Simulation summary

- silyl-transfer reaction ZrF4 + SiHCl3 → Zr(SiCl3)F3 + HF in the gas phase: PW6B95-D3(BJ)//ωB97X-D3(BJ) (remark: not checked against measurements; an atom bridges the metal and another atom in the product) enthalpy of reaction at 298 K 207.8 kJ/mol